Calculations on Hf2IrAl8 (P4/mmm) with r²SCAN yield an average volume per atom of 17 Å3/atom.
Calculations on C28H26Mn2N4O10 (P-1) with r2SCAN+rVV10 yield an average volume per atom of 9 Å3/atom.
With r2SCAN+U, we obtain for CsRb2PuI8 (P2/m) an average volume per atom of 46 Å3/atom.
With r²SCAN, we obtain for MgTi3Zn4 (Pmmm) an average volume per atom of 16 Å3/atom.
Calculations on Mn3Al4Si2 (C2) with r²SCAN yield an average volume per atom of 13 Å3/atom.
With r²SCAN, we obtain for Sc2MgIr4Ga (P4/mmm) an average volume per atom of 15 Å3/atom.
With r2SCAN+rVV10, we obtain for KSrCuBr4 (P21/m) an average volume per atom of 30 Å3/atom.
With r²SCAN, we obtain for Mn4CoRu (Cmmm) an average volume per atom of 13 Å3/atom.